Calculated properties

BaAg$_2$AlSe$_4$ [I222], (001) facet, 12.0 Å thick; DFT-HSE06; near-Fermi-level density of states (DOS, window half-width ≈ 0.2 eV) 0.220 states/eV per atom
Sc$_6$AsP$_2$Sb$_3$ [C2/m]; r2SCAN+SOC; ΔH$_f$ -1.38 eV/atom
RbPO$_3$ [P2$_1$/c], (100) facet, 11.9 Å thick; DFT-HSE06; EA 0.88 eV
Al$_5$Se$_8$ [F$\bar{4}$3m], (001) facet, 5.2 Å thick; TM (remark: doubtful: it includes the strain energy of another functional's geometry); surface energy σ 0.22 J m-2